Simulation summary

ferroelectric orthorhombic HfO2, N_O-N_O, charge +3, spin 1/2, on the O site with 3 Hf at a mean 2.10 Å and the O site with 4 Hf at a mean 2.18 Å, about C1 symmetry, nucleus: Hf with 6 O at 1.96 to 2.35 Å and 2 N at 2.21 to 2.70 Å, 2.7 Å from the atom with the most spin; DD-PBE0 on HSE06 geometries (remark: the electron may be partly the host's own); Voronoi spin population of the atom 0.031 electrons